Computed values

lithium niobium chloride LiNbCl6 [#148] | r2SCAN+rVV10 | net magnetization 0.00 μB per atom
palladium boride Pd8B [#47] | r2SCAN meta-GGA (remark: the magnetic order is undecided) | net magnetization 0.09 μB per atom
Pb2BiO2(PO4) [#62] | r2SCAN meta-GGA | net magnetization 0.00 μB per atom
BiMgAsTe4 [#11] | r2SCAN+rVV10 | net magnetization 0.00 μB per atom
Tb-Ni-Zn compound TbNiZn [#189] | r2SCAN meta-GGA (remark: 4f moments left out) | net magnetization 0.00 μB per atom
LaTaO2F4 [I4/m] | r2SCAN+rVV10 | net magnetization 0.00 μB per atom
europium bismuth oxide Eu2BiO2 [#139] | r2SCAN meta-GGA (remark: the magnetic order is undecided) | net magnetization 2.51 μB per atom
titanium technetium osmium nitride TiTc4OsN2 [#187] | r2SCAN meta-GGA | net magnetization 0.00 μB per atom
AlB2-type MoB2 | r2SCAN meta-GGA | net magnetization 0.00 μB per atom
lanthanum ruthenium boride LaRu3B2 [#191] | r2SCAN meta-GGA | net magnetization 0.00 μB per atom
Sr2NiMnO6 [Fm-3m] | r2SCAN+U | net magnetization 0.30 μB per atom
Sr-Au compound SrAu [#221] | DFT (PBE) | net magnetization 0.00 μB per atom
B2 CuZn | r2SCAN meta-GGA | net magnetization 0.00 μB per atom
lithium aluminum fluoride LiAlF4 [#14] | r2SCAN meta-GGA | net magnetization 0.00 μB per atom
chromium iron phosphide CrFeP2 [#194] | r2SCAN meta-GGA (remark: the magnetic order is undecided) | net magnetization 0.40 μB per atom
Rb2NaVO4 [P21/m] | r2SCAN meta-GGA | net magnetization 0.00 μB per atom